| formula | symmetry | case | functional | direction-averaged surface stress (tensile positive) [N/m] |
|---|---|---|---|---|
| (001)-oriented NpSi surface | Cmcm | top layer Si, then 2 Np | r2SCAN | 1.1 |
| ErPdSn | P-62m | (10-10) surface, ending in half a plane of ErPdSn over Sn | r2SCAN | 1.4 |
| Sr2Ru2Ge2N | C2/m | (20-1) surface, ending in half a plane of N over Sr | r2SCAN | 0.6 |
| (010)-oriented Co3Ni8 surface | C2/m | top layer Co3Ni8, then Co3Ni8 | r2SCAN | 2.3 |
| (001)-oriented Ta2Mo2C3 surface | C2/m | top layer Mo, then C | r2SCAN | 0.8 |
| (103)-oriented HfNi2Si2 surface | I4/mmm | top layer Ni, then Si | r2SCAN | 1.8 |
| (11-20)-oriented Ba4BiO6 surface | R-3c | top layer Ba2O2, then Ba | r2SCAN | 0.1 |
| La4AsSe3 | I4/mmm | (100) surface, ending in La4AsSe3 over La4AsSe3 | r2SCAN+rVV10 | 1.0 |
| (10-10)-oriented hcp silver surface | - | top layer Ag, then Ag | r2SCAN | 1.1 |
| (001)-oriented Sc3Se4 surface | C2/m | top layer Se, then Sc | r2SCAN | 0.2 |
| (111)-oriented MgCu2-type BaRh2 surface | - | top layer a half-occupied layer of Rh, then Ba | r2SCAN | 0.7 |
| (010)-oriented Ag3MgF6 surface | P21/c | top layer a half-occupied layer of F, then a half-occupied layer of F, Ag, F, AgMg, F, Ag, 2 F, 2 F and Ag | r2SCAN | 0.0 |
| ZrI3 | P63/mcm | (10-10) surface, ending in I over ZrI | r2SCAN+rVV10 | 0.0 |
| (110)-oriented modified-fluorite ruthenium(IV) oxide surface | - | top layer O, then Ru2O2 | r2SCAN | -0.3 |
| (0001)-oriented YbMg2Bi2 surface | P-3m1 | top layer Mg, then Bi | r2SCAN+rVV10 | 0.2 |
| Y3Ru | Pnma | (100) surface, ending in 2 Y over Ru | r2SCAN | 1.2 |
| orthorhombic SiSe2 | Ibam | (100) surface, ending in Se over Si | r2SCAN+rVV10 | 0.0 |
| (10-10)-oriented hexagonal close-packed rhenium surface | - | top layer Re, then Re | r2SCAN | 4.8 |
| (100)-oriented BaZrN2 surface | P4/nmm | top layer BaZrN2, then BaZrN2 | r2SCAN | 1.4 |
| (010)-oriented Ba4PdTaO8 surface | Cmmm | top layer 2 O, then 2 Ba | r2SCAN | 1.6 |
| (10-11)-oriented Hf2GaN surface | R-3m | top layer a half-occupied layer of N, then Hf | r2SCAN | 0.8 |
| (10-10)-oriented NiAs-type IrSb surface | - | top layer Sb, then 2 Ir | r2SCAN | 0.2 |
| tetragonal CsAuI3 perovskite | I4/mmm | (001) surface, ending in half a plane of Cs over I | r2SCAN+rVV10 | -0.1 |
| (101)-oriented rutile palladium dioxide surface | - | top layer O, then Pd | r2SCAN | 2.8 |
| EuAgP | P63/mmc | (10-10) surface, ending in half a plane of Eu over AgP | r2SCAN | 0.7 |
| (121)-oriented D1a WNi4 surface | - | top layer WNi4, then WNi4 | r2SCAN | 3.0 |
| (101)-oriented B19 WIr surface | - | top layer W, then Ir | r2SCAN | 1.3 |
| (001)-oriented CaCoN3 surface | C2/m | top layer N, then N | r2SCAN | -0.3 |
| TaNbMn2 | P4/mmm | (102) surface, ending in TaNbMn2 over TaNbMn2 | r2SCAN | 3.8 |
| (010)-oriented TmNiGe2 surface | Cmcm | top layer Ge, then Tm | r2SCAN | 1.1 |
| Ba5Sb4 | Cmce | (001) surface, ending in 2 Ba over Sb | r2SCAN+rVV10 | 0.0 |
| (100)-oriented Sc3PN surface | Cmcm | top layer Sc3PN, then Sc3PN | r2SCAN | 0.8 |